Simulation summary

Q: What does rev-vdW-DF2 give for the reaction MoO2Cl2* → MoOCl2* + O* on Mo(321) precovered with 5.4 Al per nm² (1.11 nm² cell) (remark: this method missed its lab check on clean surfaces' barriers)?
A: The energy of the transition state relative to the gas-phase reactant is -4.84 eV and the energy of the transition state less that on the clean surface, both relative to the gas is 1.05 eV.